When a C atom (bonded to 3 H and C; C-C 1.54 Å; one of 2 alike) of intact adsorbed AlEt3 on Al2O3 (amorphous, 7.2 surface F per nm²) (adsorbed at an areal density of 0.90/nm²) is calculated with r2SCAN on r2SCAN+rVV10 geometries (remark: one small patch, and a learned potential made the glass; the surface is metastable, as it has a lower form; partly dissociated, with a bond stretched by over 18%; a bond of the surface opens), the Bader charge of C (ground state) is 0.04 e, the Bader charge of C (with the core hole, counting its charge) is -1.10 e, the adsorbate's gain of Bader electrons with the core hole (which overstates the charge transfer) is 0.05 and the range of the initial-state C 1s shifts over the like atoms (highest less lowest) is 0.32 eV.

When SiMe3Cl adsorbed on bare TiN(111), ending in Ti (molecular adsorption, coverage 1.08 nm⁻²) is calculated with r2SCAN+rVV10 (remark: the slab's magnetism is unchecked; the slab's magnetism is probably much exaggerated; at best metastable, as a reacted form is lower in r2SCAN+rVV10), the net Bader charge on the adsorbate is -0.26 e, the work function change on adsorption is -1.85 eV and the magnitude of the adsorbate's Hirshfeld spin moment is 0.06 μB.

When polar orthorhombic Hf0.5Zr0.5O2 (space group 29) with a cation-site Te fraction of 3.12% (σ = 0, Zr16Hf15TeO64 SQS (one configuration), homogeneous P reversal through Pbcm, O anions traversing the metal planes) is calculated with r²SCAN (remark: not checked against measurements), the switching barrier is 165.3 meV per formula unit, the energy of the reversed state relative to the start, with the dopants left in place is 0.5 meV per formula unit and the spontaneous polarization (half the charge switched along c) is 70.1 μC/cm².

We ran r2SCAN+rVV10//PBE0-D3(BJ) on the gas-phase reaction WO2Cl2 → WOCl2 + O (remark: not checked against measurements; a ground state's spin is unsure) and found that its reaction enthalpy at 298 K is 703.3 kJ/mol.

When gaseous ZrBr2 (name: zirconium dibromide) is calculated with ωB97M-V//ωB97X-D3(BJ) (remark: the singlet is spin-contaminated, so the true gap is probably about twice this), the electronic energy of the singlet relative to the triplet is 0.08 eV.

We ran ωB97M-V//ωB97X-D3(BJ) on the gas-phase ion-pair dissociation e⁻ + RuF2Cl → RuFCl⁺ + F⁻ + e⁻ (remark: not checked against measurements) and found that its thermochemical threshold energy at 0 K is 10.12 eV.

When SiMe3(NHSiMe3) adsorbed on bare monoclinic HfO2(-111) (molecular adsorption, coverage 0.76 nm⁻²) is calculated with RPBE-D3//r2SCAN+rVV10 (remark: not checked against measurements; at best metastable, as a reacted form is lower in r2SCAN+rVV10), the adsorption energy (negative if bound) is -1.20 eV.

We ran r2SCAN + T-matrix and Boltzmann transport on interstitial N in zinc-blende GaAs (F-43m) (charge -1, no free-carrier scattering) (remark: this method missed its lab check on dopants that give free carriers; the defect's scattering is probably a little low; rough, as an atom is too loosely held to be harmonic) and found that its lattice thermal conductivity at 300 K (1e17 defects/cm³) is 42.4 W/(m K), its lattice thermal conductivity at 300 K (1e18 defects/cm³) is 40.8 W/(m K), its lattice thermal conductivity at 300 K (1e19 defects/cm³) is 33.3 W/(m K), its lattice thermal conductivity at 300 K (1e20 defects/cm³) is 18.1 W/(m K) and its lattice thermal conductivity at 300 K (1e21 defects/cm³) is 5.97 W/(m K).

When the gas-phase dissociative electron attachment e⁻ + Si(CF3)F2 → SiF2⁻ + CF3 is calculated with ωB97M-V//ωB97X-D3(BJ) (remark: not checked against measurements), the thermochemical threshold energy at 0 K is 1.09 eV.

When Fe in an interstitial position in beta-N4Si3 (μ_tot(q = -1) = 3 μB, μ_tot(q = -2) = 2 μB, q = -2 in a metastable atomic configuration) is calculated with DD-r2SCAN (remark: a real capture probably passes through an excited state; such barriers missed their lab check, and real ones can be far lower), the classical capture barrier from the configuration-coordinate curves (electron capture at charge -1) is 0.12 eV and the Marcus capture barrier (electron capture at charge -1) is 0.05 eV.

When the 24 Ga atoms in amorphous InGaZnO4 of low density (5.53 g/cm³) (defect-free, quenched sample 7) is calculated with LAK on r2SCAN geometries (remark: such values missed their lab check; a learned potential made the glass), the mean size of the quadrupole coupling C_Q of ⁷¹Ga (over all) is 17.6 MHz, the mean size of the quadrupole coupling C_Q of ⁷¹Ga (over the 18 bonded to 4 O) is 17.9 MHz and the mean size of the quadrupole coupling C_Q of ⁷¹Ga (over the 5 bonded to 5 O) is 13.9 MHz.

We ran optB88-vdW//rev-vdW-DF2 on cyclic C(CC)CHCH(O)CHCH adsorbed on the Ru(10-11) surface (remark: the same calculation in rev-vdW-DF2 missed its lab check) and found that its formation energy (against CH4(g), H2O(g) and H2(g)) is 6.67 eV.

When the reaction WO(g) → W(g) + O(g) is calculated with r2SCAN-D4//ωB97X-D3(BJ) (remark: not checked against measurements; includes a large, rough spin-orbit shift; a ground state's spin is unsure), the bond dissociation energy at 0 K is 6.93 eV.

We ran PBE0-D3(BJ)//ωB97X-D3(BJ) on the splitting of a free ZrClBr molecule into neutral ZrCl and Br fragments (remark: not checked against measurements; a ground state's spin is unsure) and found that its bond dissociation energy at 0 K is 4.62 eV.

We ran r2SCAN+rVV10 on indium-doped Ga0.75Sc0.25N, rocksalt phase, doping level 12.5% of cation sites (zero stress, one Ga30Sc12In6N48 special quasirandom structure (SQS)) and found that its volume per cation site is 20.58 Å³.

When the surface reaction C2H4(ads) + O(ads) → CH2CH(ads) + OH(ads) on Ir(111) is calculated with harmonic transition-state theory on rev-vdW-DF2 (remark: this method missed its lab check on barriers), the log10 of the forward rate constant in s⁻¹ (200 °C, per site at unit coverages) is 0.9, the log10 of the forward rate constant in s⁻¹ (300 °C, per site at unit coverages) is 3.0, the log10 of the forward rate constant in s⁻¹ (400 °C, per site at unit coverages) is 4.5 and the log10 of the backward rate constant in s⁻¹ (300 °C, per site at unit coverages) is 3.7.